AuPdSn in P4/nmm
functional: GGA-PBEsol
formation energy: -0.3 eV per atom

Al<sub>6</sub>P<sub>3</sub>As<sub>2</sub>Sb in P-4m2
functional: r²SCAN
formation energy: -0.6 eV per atom

Ti3GaN4 in Pm-3m
functional: PET-OMAD-S (machine-learned potential)
formation energy: -1.4 eV per atom

Rb<sub>2</sub>Na<sub>2</sub>MgZn<sub>3</sub>As<sub>4</sub> in Fmm2
functional: HSE06
formation energy: -0.6 eV per atom

half-Heusler NbIrSn
functional: r²SCAN
formation energy: -0.7 eV per atom

MgGe2O5 in Cmcm
functional: LDA
formation energy: -2.1 eV per atom

La<sub>2</sub>AlSn in Amm2
functional: r²SCAN
formation energy: -0.7 eV per atom

Zr<sub>2</sub>Ir in I4/mmm
functional: GGA-PBEsol
formation energy: -0.6 eV per atom